Simulation summary

## ordered AlSb₀.₇₅As₀.₂₅ in P4̄3m, no. 215, substitutional Ta impurity at the Al site (TaAl), chemically ordered alloy
HSE06 results
remark: spin-orbit coupling matters here, and is left out; less sure for a partly filled d or f shell
donor level (+/0) above Ev: 0.46 eV
donor level (+/0) below Ec: 0.97 eV